With LAK ΔSCF on r2SCAN geometries, we obtain for a Ga atom (with a share of the trapped electrons; neighbours O at 1.85, 1.87 and 1.92 Å; nearest metal In at 2.78 Å; 1.47 Å from the defect) at an O vacancy (charge 0; the missing O was bonded to 1 In, 1 Ga and 1 Zn; nearest metals Ga at 1.5 Å, In at 1.9 Å, Zn at 2.2 Å, Ga at 3.3 Å and Ga at 3.4 Å) in low-density amorphous structure of InGaZnO4 at 4.75 grams per cubic centimetre (remark: not checked against measurements; a learned potential made the glass) an EB(Ga 2p) − ⟨EB(Ga 2p, defect-free film)⟩ of -0.84 eV. Calculations on the reaction C2H2N3* + H* → triazole at a full inhibitor layer of 1,2,4-triazole (bound by triazole + OH* → C2H2N3* + H2O; 4.2 per nm²) on amorphous HfO2 surface with an OH density of 6.7 nm⁻² (1.19 nm² periodic slab model) with optB88-vdW//r2SCAN+rVV10 (remark: r2SCAN+rVV10 missed its lab check on layers' densities and losses; one patch of a glass that a learned potential made; other bonds change too) yield an activation barrier of 1.11 eV, an energy of reaction to the adsorbed products of 0.18 eV, a reaction energy ΔE, products fully separated of 1.80 eV and an energy of desorption of the volatile product of 1.63 eV. With r2SCAN+rVV10, we obtain for a free-standing (101) film of 8 cation layers cut from polar orthorhombic (Pca21) ZrO2 (polar axis c, at +1.5% biaxial strain, with 1 × (OH⁻ added on the positive face and H⁺ added on the negative face) per 38 Å² cell) (remark: not checked against measurements; sensitive to the arrangement of H) an E_vac(P+ face) − E_vac(P− face) of 1.44 eV and a change in ionization potential relative to the bare film (from the bulk VBM, averaged over both surfaces) of 0.20 eV. Calculations on the reaction [C5H7O2]* + MoCp2H2 → H* + [C5H7O2]MoH(C5H5)2* (MoCp2H2 = bis(cyclopentadienyl)dihydridomolybdenum) at a full inhibitor layer of acetylacetone (enol) (bound by Hacac → C5H7O2* + ½ H2; 3.3 per nm²) on bare Mo(110) (1.54 nm² cell) with r2SCAN+rVV10 (remark: not checked against measurements; from a constrained structure, not a true saddle; its electronic state is in doubt) yield a ΔETS (vs. separated reactants) of 5.98 eV and a barrier height measured from the adsorbed state of 6.58 eV. With r2SCAN+rVV10, we obtain for SiH3(NSi2H6) adsorbed on bare Cu(111) surface (0.88 nm² periodic slab model) a closest approach of the molecule's Si to any surface Cu atom of 2.36 Å, a closest approach of the molecule's H to any surface Cu atom of 1.62 Å, a maximum Si-H bond strain in the molecule on adsorption of 12 % and a net Bader charge on the adsorbed molecule of -0.18 e. Calculations on Mg on Si's site next to N on O's site in α-quartz SiO2 [P3221] (charge +2, spin 1/2, about C1 symmetry, nucleus: O with 1 N at 1.31 Å and 1 Si at 1.69 Å, 1.31 Å from the atom with the most spin) with HSE06 yield a smallest-magnitude principal value of the ¹⁷O hyperfine tensor of -23.8 MHz, a ¹⁷O A-tensor eigenvalue of intermediate magnitude of -26.4 MHz, a largest-magnitude principal value of the ¹⁷O hyperfine tensor of -96.9 MHz and a core correction A1c to the ¹⁷O Fermi-contact hyperfine coupling of 16.2 MHz. Calculations on a freestanding GaN thin film with (11-20) orientation and 10 cation layers derived from the wurtzite structure (P63mc) (surface loading of 1 HCl for every 29 Å² of each face) with r2SCAN+rVV10 (remark: not checked against measurements) yield a mean Cl–cation distance for Cl atoms bonded to 1 cation at the surface of 2.19 Å, an average Bader charge of surface Cl bonded to 1 cation of -0.63 e, a ⟨M–N⟩ bond length of 3-coordinated surface N atoms of 1.85 Å, an average Bader charge of 3-fold coordinated surface N of -1.53 e, an average M–NH bond length for surface NH coordinated to 3 cations of 1.94 Å and a mean Bader charge of surface μ_3-NH of -1.04 e. With ωB97M-V//ωB97X-D3(BJ), we obtain for gaseous SnH2(tBu) (name: (tert-butyl)dihydridotin) a Sn 5p component of the MO hosting the attached electron after geometry relaxation of the anion of 62 %, a Sn 5s component of the MO hosting the attached electron after geometry relaxation of the anion of 18 %, a C 2p component of the MO hosting the attached electron after geometry relaxation of the anion of 9 %, a H 1s component of the MO hosting the attached electron after geometry relaxation of the anion of 9 % and an RMS radius of the excess-electron orbital in the relaxed anion of 2.1 Å. With PBEsol ΔSCF on r2SCAN+rVV10 geometries, we obtain for an F atom (in C4F5; bonded to C; F-C 1.31 Å; one of 2 alike) of reacted hexafluorobutadiene (split into C4F5 (on N) and F (on Si)) on a-Si3N4 with 4.3 NH2/nm² and 4.3 NH/nm² (0.86 nm⁻² coverage) (remark: not checked against measurements; one small patch, and a learned potential made the glass; the surface is metastable, as it has a lower form; other products may be lower) a F 1s BE relative to that of F bound to C in C4F6 vapor (1.31 Å from the adjacent heavy atom) of -2.30 eV. With rev-vdW-DF2, we obtain for an ordered monolayer of the carboxylic acid C3H6O2 (R-COOH → RCOO* + ½ H2, R = ethyl) on pristine Ru(0001) (surface density 5.29 molecules per nm², 1 in each cell) (remark: not checked against measurements) a reaction energy per molecule relative to the uncoated surface and gas-phase molecules (negative = favorable) of -1.48 eV, an energy change per unit area on reaction of the gas with the uncoated surface (negative if energy is released) of -7.8 eV/nm² and a work function of the unfunctionalized surface of 5.33 eV. Calculations on the etch step CH3Cl(g) → CH3 (on 1 O) + Cl (on 1 Al) (CH3Cl breaking its C-Cl bond) on α-Al2O3 (0001), clean surface (in-plane supercell area: 1.37 nm2) with ωB97M-V//r2SCAN+rVV10 (remark: not checked against measurements) yield an E_ads before reaction (negative = bound) of -0.93 eV and an E(product) − E(separated reactants) of -1.87 eV. Calculations on an In atom (bonded to 5 O at 2.05 to 2.35 Å) in amorphous mixed oxide of indium, gallium and zinc in the atomic proportions 1:3:2 (defect-free, melt-quenched sample 4) with HSE06 on r2SCAN geometries (remark: such values missed their lab check, which had only other elements; a learned potential made the glass) yield a ¹¹⁵In NQCC (C_Q) of 196 MHz. With BEEF-vdW on rescaled rev-vdW-DF2 geometries, we obtain for a single W_Si defect 4.4 Å beneath the Si-terminated (111) surface of C54-TiSi2 (axes chosen so that a < b < c) (remark: the same calculation in rev-vdW-DF2 missed its lab check on pure metals; the clean surface is partly reconstructed) a substitution energy of W for Si relative to bulk W and bulk Si of 1.96 eV. With PBEsol, we obtain for Ti-doped m-HfO2 (P21/c), 6.25 cat% Ti (polar-phase (111) in-plane lattice, ε∥ = 0%, this phase in its lowest-energy epitaxial orientation, single quasirandom Hf30Ti2O64 supercell) (remark: not checked against measurements; the monoclinic phase is strongly distorted) a calculated band gap Eg (counting any defect levels) of 3.2 eV.